We ran rev-vdW-DF2 on BeSiP2 (#187) and found that its density of electronic states g(E) within roughly 0.2 eV on either side of the Fermi level is 0.457 states/eV per atom and its mean Fermi velocity ⟨vF⟩ is 6.452 10⁵ m/s.

We ran optB88-vdW on NiCuCo (#156) and found that its density of electronic states g(E) within roughly 0.2 eV on either side of the Fermi level is 1.045 states/eV per atom, its mean Fermi velocity ⟨vF⟩ is 3.042 10⁵ m/s, its spin polarization around the Fermi energy is -67.00 % and its maximum local spin moment is 1.531 Bohr magnetons.